Simulation summary

NaLiAg<sub>2</sub>HfS<sub>4</sub> [No. 111]; AM05; polycrystalline transverse sound velocity 1.670 km s⁻¹; Debye temperature from elastic wave velocities 192.0 K
Sc<sub>2</sub>NiSb [No. 38]; GGA-PBEsol; polycrystalline transverse sound velocity 2.950 km s⁻¹; Debye temperature from elastic wave velocities 363.6 K
AgAuAl<sub>2</sub>S<sub>4</sub> [No. 82]; PBEsol+D3; polycrystalline transverse sound velocity 1.686 km s⁻¹; Debye temperature from elastic wave velocities 209.1 K
ordered Pd<sub>2</sub>In<sub>0.5</sub>Ga<sub>0.5</sub>Al<sub>2</sub> [No. 12]; PET-OMat-S (machine-learned potential); polycrystalline transverse sound velocity 2.602 km s⁻¹; Debye temperature from elastic wave velocities 335.8 K
CsYMgSe<sub>3</sub> [No. 63]; GGA-PBEsol; polycrystalline transverse sound velocity 1.868 km s⁻¹; Debye temperature from elastic wave velocities 197.4 K
Mg2Zr3TiO10 [Cm]; GGA-PBEsol; polycrystalline transverse sound velocity 3.772 km s⁻¹; Debye temperature from elastic wave velocities 537.1 K
Ca<sub>2</sub>CdO<sub>3</sub> [No. 71]; GGA-PBEsol; polycrystalline transverse sound velocity 3.635 km s⁻¹; Debye temperature from elastic wave velocities 508.3 K
ZrGe [No. 63]; GGA-PBEsol; polycrystalline transverse sound velocity 3.163 km s⁻¹; Debye temperature from elastic wave velocities 397.5 K
NaLiZrF6 [P312]; vdW-DF3-opt2; polycrystalline transverse sound velocity 2.892 km s⁻¹; Debye temperature from elastic wave velocities 412.1 K
Al<sub>2</sub>Ga<sub>2</sub>TiO<sub>8</sub> [No. 12]; HSEsol; polycrystalline transverse sound velocity 4.528 km s⁻¹; Debye temperature from elastic wave velocities 686.6 K
MnCo<sub>3</sub>Ga<sub>4</sub> [No. 123]; GGA-PBEsol; polycrystalline transverse sound velocity 2.974 km s⁻¹; Debye temperature from elastic wave velocities 435.1 K
Nb<sub>2</sub>CuRh [No. 12]; PET-OMat-S (machine-learned potential); polycrystalline transverse sound velocity 2.267 km s⁻¹; Debye temperature from elastic wave velocities 305.6 K